Q: What does r2SCAN (VASP) give for Ru-site Cu at the (111) ISF in cubic Ru [No. 225] (remark: this method missed its lab check)?
A: The change in the fault energy per 1% of sites (estimated for a dilute random solution) is 17.6 mJ/m².